| crystal | space group | method | result |
|---|---|---|---|
| orthorhombic NaPdGaO4 | Imma, No. 74 | DFT (r2SCAN) | distance between the nearest gallium and oxygen atoms 1.99 Å; distance between the nearest palladium and oxygen atoms 2.02 Å; distance between the nearest sodium and oxygen atoms 2.14 Å |
| C6H9NO7S | P-1 | r²SCAN+rVV10 | distance between the nearest hydrogen and oxygen atoms 0.99 Å; distance between the nearest carbon and hydrogen atoms 1.08 Å; distance between the nearest oxygen and nitrogen atoms 1.22 Å; C–C nearest-neighbor distance 1.38 Å; distance between the nearest oxygen and sulfur atoms 1.46 Å |
| orthorhombic Mg2NiIrAs2 | Ibam, No. 72 | DFT (r2SCAN) | distance between the nearest nickel and arsenic atoms 2.43 Å; distance between the nearest iridium and arsenic atoms 2.57 Å; distance between the nearest magnesium and arsenic atoms 2.68 Å |
| tetragonal La2Ir4SnGe3 | P-4m2, No. 115 | DFT (r2SCAN) | distance between the nearest iridium and germanium atoms 2.45 Å; distance between the nearest iridium and tin atoms 2.61 Å; distance between the nearest lanthanum and iridium atoms 3.26 Å |
| Ca2Pd3ZnSn4 | P-4m2 | DFT (r2SCAN) | distance between the nearest palladium and tin atoms 2.61 Å; distance between the nearest zinc and tin atoms 2.69 Å; distance between the nearest calcium and tin atoms 3.38 Å |
| monoclinic Ca2Pd6Ge | C2/m, No. 12 | DFT (r2SCAN) | distance between the nearest palladium and germanium atoms 2.44 Å; distance between the nearest calcium and palladium atoms 2.95 Å |
| tetragonal Zr2PdAu | P4/mmm, No. 123 | DFT (r2SCAN) | distance between the nearest zirconium and gold atoms 2.95 Å; distance between the nearest zirconium and palladium atoms 2.95 Å |
| rhombohedral VI2 | R-3m, No. 166 | r²SCAN+U+rVV10 | distance between the nearest vanadium and iodine atoms 2.86 Å |
| trigonal Ra2SrN2 | P-3m1, No. 164 | r²SCAN+rVV10 | distance between the nearest radium and nitrogen atoms 2.64 Å; distance between the nearest strontium and nitrogen atoms 2.81 Å |
| orthorhombic Ga2Se2S | Imm2, No. 44 | r²SCAN+rVV10 | distance between the nearest gallium and sulfur atoms 2.21 Å; distance between the nearest gallium and selenium atoms 2.43 Å |
| C24H34Cl2N4NiO4P2S4 | P-1 | r²SCAN+rVV10 | distance between the nearest carbon and sulfur atoms 1.72 Å; distance between the nearest carbon and chlorine atoms 1.74 Å; distance between the nearest nitrogen and nickel atoms 1.89 Å; distance between the nearest phosphorus and sulfur atoms 1.94 Å |
| tetragonal Hf4TaRu5 | P4/mmm, No. 123 | DFT (r2SCAN) | distance between the nearest tantalum and ruthenium atoms 2.74 Å; distance between the nearest hafnium and ruthenium atoms 2.78 Å |
| monoclinic Y3Zn4Si2 | C2/m, No. 12 | DFT (r2SCAN) | distance between the nearest zinc and silicon atoms 2.46 Å; distance between the nearest yttrium and zinc atoms 2.95 Å |
| orthorhombic Y2Rh3Si5 | Ibam, No. 72 | DFT (r2SCAN) | distance between the nearest rhodium and silicon atoms 2.33 Å; distance between the nearest yttrium and silicon atoms 2.96 Å |
| rhombohedral Fr6PbF8 | R-3, No. 148 | DFT (r2SCAN) | distance between the nearest lead and fluorine atoms 2.48 Å; distance between the nearest francium and fluorine atoms 3.03 Å |
| monoclinic C11H8Br3HgN3O | C2/m, No. 12 | r²SCAN+rVV10 | distance between the nearest nitrogen and hydrogen atoms 1.02 Å; distance between the nearest carbon and hydrogen atoms 1.08 Å; distance between the nearest carbon and oxygen atoms 1.22 Å; distance between the nearest carbon and nitrogen atoms 1.32 Å; C–C nearest-neighbor distance 1.38 Å; distance between the nearest carbon and bromine atoms 1.90 Å |